First-principles data

When the point defect Ge(As) in In6P4AsSb in No. 156 (1 in every 4 substituted) is calculated with LDA (remark: doubtful: the moment doesn't fit the electron count, so bands are partly filled on this k-mesh), the total magnetization of the cell is 0.552 Bohr magnetons and the highest spin magnetic moment among all atomic sites is 0.089 Bohr magnetons.
When NaKTeBr6 in No. 149 is calculated with r2SCAN, the a is 7.363 angstrom and the c is 7.017 angstrom.
When the (100) face of Pb2U in No. 65 (thickness t = 6.7 Å) is calculated with LDA (remark: doubtful), the electron work function is 4.04 eV.
We ran r²SCANh on the point defect O(Cl) in CuAgRb2Br4Cl2 in No. 139 (1 in every 8 substituted) (remark: doubtful) and found that its calculated widest gap in the density of states around E_F is 0.259 eV and its total magnetization of the cell is 1 Bohr magnetons.
When the point defect As(Bi) in Y4Sb3Bi in No. 221 (1 in every 4 substituted) is calculated with HSE06 (remark: doubtful: it includes the strain energy of another functional's geometry), the ΔE_sub is -1.19 eV.
When the point defect As(O) in reidite (ZrSiO4) in No. 88 (1 in every 16 substituted) is calculated with r²SCAN+D3(BJ)-ATM, the ΔE_sub is 9.44 eV.
When the (11-20) face of SnPbK2As2 in No. 156 (thickness t = 10.5 Å) is calculated with PBEsol, the valence band maximum below the vacuum level is 3.52 eV.
We ran r2SCAN on the (100) face of CoFe7 in No. 139 (thickness t = 7.9 Å) and found that its mean nearest-neighbour distance is 2.425 angstrom, its geometric slab thickness excluding atomic radii is 6.200 angstrom and its smallest interatomic separation is 2.367 angstrom.